Computed values

Formula & Symmetry & System & Theory & Remark & Result \\
\hline
wurtzite GaN & P63mc & Fe on Ga's site, neutral, 5 unpaired electrons, 1e20 defects/cm³ & HSE06 (partly with r2SCAN force constants) + T-matrix and Boltzmann transport & the same calculation in r2SCAN missed its lab check; leaves out scattering by the defect's spin or reorientation & mean phonon-defect scattering rate at 1 THz (mass perturbation only) 0.0017 ns⁻¹; mean phonon-defect scattering rate at 1.5 THz (mass perturbation only) 0.0088 ns⁻¹; mean phonon-defect scattering rate at 2 THz (mass perturbation only) 0.029 ns⁻¹; mean phonon-defect scattering rate at 3 THz (mass perturbation only) 0.17 ns⁻¹; mean phonon-defect scattering rate at 4 THz (mass perturbation only) 0.78 ns⁻¹; mean phonon-defect scattering rate at 6 THz (mass perturbation only) 6.1 ns⁻¹ \\
zinc-blende InAs & F-43m & Si on In's site, charge +1, no free-carrier scattering, 1e20 defects/cm³ & PBEsol (partly with r2SCAN force constants) + T-matrix and Boltzmann transport & the same calculation in r2SCAN missed its lab check on dopants that give free carriers; the host's gap nearly or wholly closes in this functional & mean phonon-defect scattering rate at 0.5 THz (mass perturbation only) 0.041 ns⁻¹; mean phonon-defect scattering rate at 1 THz (mass perturbation only) 0.96 ns⁻¹; mean phonon-defect scattering rate at 1.5 THz (mass perturbation only) 14 ns⁻¹; mean phonon-defect scattering rate at 2 THz (mass perturbation only) 34 ns⁻¹ \\
4H-silicon carbide & - & Sb-for-Si substitution, 4H polytype, hexagonal (h) Si site, charge +1, no free-carrier scattering, 1e20 defects/cm³ & r2SCAN + T-matrix and Boltzmann transport & this method missed its lab check on dopants that give free carriers & mean phonon-defect scattering rate at 2 THz (mass perturbation only) 1.0 ns⁻¹; mean phonon-defect scattering rate at 3 THz (mass perturbation only) 8.2 ns⁻¹; mean phonon-defect scattering rate at 4 THz (mass perturbation only) 60 ns⁻¹; mean phonon-defect scattering rate at 6 THz (mass perturbation only) 320 ns⁻¹; mean phonon-defect scattering rate at 8 THz (mass perturbation only) 78 ns⁻¹; mean phonon-defect scattering rate at 12 THz (mass perturbation only) 65 ns⁻¹ \\
bixbyite indium oxide & - & C-for-O substitution, charge +4, C relaxed off the site, like an interstitial beside a vacancy, no free-carrier scattering, 1e20 defects/cm³ & HSE06 (partly with r2SCAN force constants) + T-matrix and Boltzmann transport & the same calculation in r2SCAN missed its lab check on dopants that give free carriers; the change in the bonds probably reaches beyond the atoms calculated; rough, as an atom is too loosely held to be harmonic & mean phonon-defect scattering rate at 0.5 THz (mass perturbation only) 1.7e-05 ns⁻¹; mean phonon-defect scattering rate at 1 THz (mass perturbation only) 0.00026 ns⁻¹; mean phonon-defect scattering rate at 1.5 THz (mass perturbation only) 0.0013 ns⁻¹; mean phonon-defect scattering rate at 2 THz (mass perturbation only) 0.0038 ns⁻¹; mean phonon-defect scattering rate at 3 THz (mass perturbation only) 0.014 ns⁻¹; mean phonon-defect scattering rate at 4 THz (mass perturbation only) 0.017 ns⁻¹ \\
zincblende Ge$_{0.5}$Si$_{0.5}$ & - & Mn-for-Ge substitution, ordered model, neutral, 3 unpaired electrons, 1e20 defects/cm³ & r2SCAN + T-matrix and Boltzmann transport & this method missed its lab check; leaves out scattering by the defect's spin or reorientation; rough, as its electronic state depends on the k-points; the real, disordered material conducts heat much less well & mean phonon-defect scattering rate at 0.5 THz (mass perturbation only) 0.00057 ns⁻¹; mean phonon-defect scattering rate at 1 THz (mass perturbation only) 0.0096 ns⁻¹; mean phonon-defect scattering rate at 1.5 THz (mass perturbation only) 0.055 ns⁻¹; mean phonon-defect scattering rate at 2 THz (mass perturbation only) 0.22 ns⁻¹; mean phonon-defect scattering rate at 3 THz (mass perturbation only) 2.9 ns⁻¹; mean phonon-defect scattering rate at 4 THz (mass perturbation only) 7.5 ns⁻¹ \\
silicon & - & substitutional Hf atom, neutral, Hf relaxed off the site, 1e20 defects/cm³ & HSE06 (partly with r2SCAN force constants) + T-matrix and Boltzmann transport & the same calculation in r2SCAN missed its lab check; from a small supercell, whose images affect the defect strongly & mean phonon-defect scattering rate at 1 THz (mass perturbation only) 0.99 ns⁻¹; mean phonon-defect scattering rate at 1.5 THz (mass perturbation only) 8.4 ns⁻¹; mean phonon-defect scattering rate at 2 THz (mass perturbation only) 80 ns⁻¹; mean phonon-defect scattering rate at 3 THz (mass perturbation only) 190 ns⁻¹; mean phonon-defect scattering rate at 4 THz (mass perturbation only) 78 ns⁻¹; mean phonon-defect scattering rate at 6 THz (mass perturbation only) 72 ns⁻¹ \\
gallium phosphide & - & Zn-for-Ga substitution, charge -1, no free-carrier scattering, 1e20 defects/cm³ & PBEsol (partly with r2SCAN force constants) + T-matrix and Boltzmann transport & the same calculation in r2SCAN missed its lab check on dopants that give free carriers & mean phonon-defect scattering rate at 0.5 THz (mass perturbation only) 4.3e-05 ns⁻¹; mean phonon-defect scattering rate at 1 THz (mass perturbation only) 0.00080 ns⁻¹; mean phonon-defect scattering rate at 1.5 THz (mass perturbation only) 0.0054 ns⁻¹; mean phonon-defect scattering rate at 2 THz (mass perturbation only) 0.029 ns⁻¹; mean phonon-defect scattering rate at 3 THz (mass perturbation only) 0.46 ns⁻¹ \\
zinc oxide & - & As-for-O substitution, neutral, 1 unpaired electron, 1e20 defects/cm³ & PBEsol (partly with r2SCAN force constants) + T-matrix and Boltzmann transport & the same calculation in r2SCAN missed its lab check; leaves out scattering by the defect's spin or reorientation; sensitive to a small gap between the defect's levels & mean phonon-defect scattering rate at 1.5 THz (mass perturbation only) 0.92 ns⁻¹; mean phonon-defect scattering rate at 2 THz (mass perturbation only) 3.8 ns⁻¹; mean phonon-defect scattering rate at 3 THz (mass perturbation only) 13 ns⁻¹; mean phonon-defect scattering rate at 4 THz (mass perturbation only) 7.5 ns⁻¹ \\
α-Al2O3 & R-3c & C on Al's site, charge +1, C relaxed off the site, no free-carrier scattering, 1e20 defects/cm³ & r2SCAN + T-matrix and Boltzmann transport & this method missed its lab check on dopants that give free carriers & mean phonon-defect scattering rate at 2 THz (mass perturbation only) 0.021 ns⁻¹; mean phonon-defect scattering rate at 3 THz (mass perturbation only) 0.11 ns⁻¹; mean phonon-defect scattering rate at 4 THz (mass perturbation only) 0.35 ns⁻¹; mean phonon-defect scattering rate at 6 THz (mass perturbation only) 2.1 ns⁻¹; mean phonon-defect scattering rate at 8 THz (mass perturbation only) 9.9 ns⁻¹; mean phonon-defect scattering rate at 12 THz (mass perturbation only) 17 ns⁻¹ \\
germanium & - & substitutional O atom, charge -2, O relaxed off the site, like an interstitial beside a vacancy, no free-carrier scattering, 1e20 defects/cm³ & PBEsol (partly with r2SCAN force constants) + T-matrix and Boltzmann transport & the same calculation in r2SCAN missed its lab check on dopants that give free carriers; rough, as its electronic state depends on the k-points; the host's gap nearly or wholly closes in this functional; rough, as it relaxed to another structure than r2SCAN's; that move may be an artifact of one k-point; rough, as its distortion may be an artifact of one k-point & mean phonon-defect scattering rate at 0.5 THz (mass perturbation only) 0.0083 ns⁻¹; mean phonon-defect scattering rate at 1 THz (mass perturbation only) 0.14 ns⁻¹; mean phonon-defect scattering rate at 1.5 THz (mass perturbation only) 0.93 ns⁻¹; mean phonon-defect scattering rate at 2 THz (mass perturbation only) 5.5 ns⁻¹; mean phonon-defect scattering rate at 3 THz (mass perturbation only) 28 ns⁻¹; mean phonon-defect scattering rate at 4 THz (mass perturbation only) 7.0 ns⁻¹ \\
indium phosphide & - & Nb-for-In substitution, neutral, 2 unpaired electrons, 1e20 defects/cm³ & HSE06 (partly with r2SCAN force constants) + T-matrix and Boltzmann transport & the same calculation in r2SCAN missed its lab check; leaves out scattering by the defect's spin or reorientation; from a small supercell, whose images affect the defect strongly & mean phonon-defect scattering rate at 0.5 THz (mass perturbation only) 0.0017 ns⁻¹; mean phonon-defect scattering rate at 1 THz (mass perturbation only) 0.035 ns⁻¹; mean phonon-defect scattering rate at 1.5 THz (mass perturbation only) 0.32 ns⁻¹; mean phonon-defect scattering rate at 2 THz (mass perturbation only) 2.6 ns⁻¹; mean phonon-defect scattering rate at 3 THz (mass perturbation only) 8.3 ns⁻¹ \\
gallium arsenide & - & Te-for-As substitution, charge +1, no free-carrier scattering, 1e20 defects/cm³ & r2SCAN + T-matrix and Boltzmann transport & this method missed its lab check on dopants that give free carriers & mean phonon-defect scattering rate at 0.5 THz (mass perturbation only) 0.0064 ns⁻¹; mean phonon-defect scattering rate at 1 THz (mass perturbation only) 0.13 ns⁻¹; mean phonon-defect scattering rate at 1.5 THz (mass perturbation only) 1.3 ns⁻¹; mean phonon-defect scattering rate at 2 THz (mass perturbation only) 10 ns⁻¹; mean phonon-defect scattering rate at 3 THz (mass perturbation only) 6.3 ns⁻¹; mean phonon-defect scattering rate at 4 THz (mass perturbation only) 3.5 ns⁻¹ \\
aluminum nitride & - & As-for-N substitution, neutral, 1e20 defects/cm³ & PBEsol (partly with r2SCAN force constants) + T-matrix and Boltzmann transport & the same calculation in r2SCAN missed its lab check & mean phonon-defect scattering rate at 2 THz (mass perturbation only) 0.83 ns⁻¹; mean phonon-defect scattering rate at 3 THz (mass perturbation only) 5.8 ns⁻¹; mean phonon-defect scattering rate at 4 THz (mass perturbation only) 32 ns⁻¹; mean phonon-defect scattering rate at 6 THz (mass perturbation only) 160 ns⁻¹; mean phonon-defect scattering rate at 8 THz (mass perturbation only) 60 ns⁻¹; mean phonon-defect scattering rate at 12 THz (mass perturbation only) 96 ns⁻¹ \\
diamond (carbon) & - & substitutional Si atom, neutral, 1e20 defects/cm³ & PBEsol (partly with r2SCAN force constants) + T-matrix and Boltzmann transport & the same calculation in r2SCAN missed its lab check & mean phonon-defect scattering rate at 4 THz (mass perturbation only) 0.088 ns⁻¹; mean phonon-defect scattering rate at 6 THz (mass perturbation only) 0.52 ns⁻¹; mean phonon-defect scattering rate at 8 THz (mass perturbation only) 2.1 ns⁻¹; mean phonon-defect scattering rate at 12 THz (mass perturbation only) 26 ns⁻¹; mean phonon-defect scattering rate at 16 THz (mass perturbation only) 98 ns⁻¹; mean phonon-defect scattering rate at 24 THz (mass perturbation only) 56 ns⁻¹ \\
α-Ga2O3 & R-3c & Ta on Ga's site, charge +2, no free-carrier scattering, 1e20 defects/cm³ & HSE06 (partly with r2SCAN force constants) + T-matrix and Boltzmann transport & the same calculation in r2SCAN missed its lab check on dopants that give free carriers & mean phonon-defect scattering rate at 1.5 THz (mass perturbation only) 0.92 ns⁻¹; mean phonon-defect scattering rate at 2 THz (mass perturbation only) 4.5 ns⁻¹; mean phonon-defect scattering rate at 3 THz (mass perturbation only) 99 ns⁻¹; mean phonon-defect scattering rate at 4 THz (mass perturbation only) 60 ns⁻¹; mean phonon-defect scattering rate at 6 THz (mass perturbation only) 42 ns⁻¹; mean phonon-defect scattering rate at 8 THz (mass perturbation only) 39 ns⁻¹ \\
indium gallium zinc oxide & R3m, #160 & Sb-for-Zn substitution, ordered model, charge +3, no free-carrier scattering, 1e20 defects/cm³ & r2SCAN + T-matrix and Boltzmann transport & this method missed its lab check on dopants that give free carriers; the real, disordered material conducts heat much less well & mean phonon-defect scattering rate at 0.5 THz (mass perturbation only) 0.0040 ns⁻¹; mean phonon-defect scattering rate at 1 THz (mass perturbation only) 0.075 ns⁻¹; mean phonon-defect scattering rate at 1.5 THz (mass perturbation only) 0.52 ns⁻¹; mean phonon-defect scattering rate at 2 THz (mass perturbation only) 3.3 ns⁻¹; mean phonon-defect scattering rate at 3 THz (mass perturbation only) 30 ns⁻¹; mean phonon-defect scattering rate at 4 THz (mass perturbation only) 37 ns⁻¹ \\
magnesium oxide & - & Zn-for-Mg substitution, neutral, 1e20 defects/cm³ & PBEsol (partly with r2SCAN force constants) + T-matrix and Boltzmann transport & the same calculation in r2SCAN missed its lab check & mean phonon-defect scattering rate at 2 THz (mass perturbation only) 0.35 ns⁻¹; mean phonon-defect scattering rate at 3 THz (mass perturbation only) 2.6 ns⁻¹; mean phonon-defect scattering rate at 4 THz (mass perturbation only) 16 ns⁻¹; mean phonon-defect scattering rate at 6 THz (mass perturbation only) 160 ns⁻¹; mean phonon-defect scattering rate at 8 THz (mass perturbation only) 32 ns⁻¹; mean phonon-defect scattering rate at 12 THz (mass perturbation only) 18 ns⁻¹ \\
wurtzite beryllium oxide & P6$_{3}$mc, #186 & C-for-Be substitution, charge +2, no free-carrier scattering, 1e20 defects/cm³ & r2SCAN + T-matrix and Boltzmann transport & this method missed its lab check on dopants that give free carriers & mean phonon-defect scattering rate at 3 THz (mass perturbation only) 0.0054 ns⁻¹; mean phonon-defect scattering rate at 4 THz (mass perturbation only) 0.018 ns⁻¹; mean phonon-defect scattering rate at 6 THz (mass perturbation only) 0.10 ns⁻¹; mean phonon-defect scattering rate at 8 THz (mass perturbation only) 0.40 ns⁻¹; mean phonon-defect scattering rate at 12 THz (mass perturbation only) 3.3 ns⁻¹; mean phonon-defect scattering rate at 16 THz (mass perturbation only) 3.6 ns⁻¹ \\
boron nitride & F$\bar{4}$3m, #216 & Ni-for-B substitution, neutral, 3 unpaired electrons, 1e20 defects/cm³ & HSE06 (partly with r2SCAN force constants) + T-matrix and Boltzmann transport & the same calculation in r2SCAN missed its lab check; leaves out scattering by the defect's spin or reorientation; from a small supercell, whose images affect the defect strongly & mean phonon-defect scattering rate at 3 THz (mass perturbation only) 0.37 ns⁻¹; mean phonon-defect scattering rate at 4 THz (mass perturbation only) 1.4 ns⁻¹; mean phonon-defect scattering rate at 6 THz (mass perturbation only) 13 ns⁻¹; mean phonon-defect scattering rate at 8 THz (mass perturbation only) 130 ns⁻¹; mean phonon-defect scattering rate at 12 THz (mass perturbation only) 160 ns⁻¹; mean phonon-defect scattering rate at 16 THz (mass perturbation only) 70 ns⁻¹ \\
cubic boron arsenide & - & Mo-for-B substitution, charge +1, 2 unpaired electrons, no free-carrier scattering, 1e20 defects/cm³ & r2SCAN + T-matrix and Boltzmann transport & this method missed its lab check on dopants that give free carriers; leaves out scattering by the defect's spin or reorientation & mean phonon-defect scattering rate at 1.5 THz (mass perturbation only) 0.35 ns⁻¹; mean phonon-defect scattering rate at 2 THz (mass perturbation only) 1.4 ns⁻¹; mean phonon-defect scattering rate at 3 THz (mass perturbation only) 15 ns⁻¹; mean phonon-defect scattering rate at 4 THz (mass perturbation only) 94 ns⁻¹; mean phonon-defect scattering rate at 6 THz (mass perturbation only) 32 ns⁻¹; mean phonon-defect scattering rate at 8 THz (mass perturbation only) 33 ns⁻¹ \\
tetragonal rutile tin dioxide & - & P-for-Sn substitution, charge +1, no free-carrier scattering, 1e20 defects/cm³ & r2SCAN + T-matrix and Boltzmann transport & this method missed its lab check on dopants that give free carriers & mean phonon-defect scattering rate at 1.5 THz (mass perturbation only) 0.40 ns⁻¹; mean phonon-defect scattering rate at 2 THz (mass perturbation only) 1.3 ns⁻¹; mean phonon-defect scattering rate at 3 THz (mass perturbation only) 7.1 ns⁻¹; mean phonon-defect scattering rate at 4 THz (mass perturbation only) 27 ns⁻¹; mean phonon-defect scattering rate at 6 THz (mass perturbation only) 57 ns⁻¹; mean phonon-defect scattering rate at 8 THz (mass perturbation only) 40 ns⁻¹ \\
zinc-blende GaSb & F-43m & P on Sb's site, neutral, 1e20 defects/cm³ & HSE06 (partly with r2SCAN force constants) + T-matrix and Boltzmann transport & the same calculation in r2SCAN missed its lab check & mean phonon-defect scattering rate at 0.5 THz (mass perturbation only) 0.026 ns⁻¹; mean phonon-defect scattering rate at 1 THz (mass perturbation only) 0.46 ns⁻¹; mean phonon-defect scattering rate at 1.5 THz (mass perturbation only) 4.1 ns⁻¹; mean phonon-defect scattering rate at 2 THz (mass perturbation only) 20 ns⁻¹; mean phonon-defect scattering rate at 3 THz (mass perturbation only) 38 ns⁻¹ \\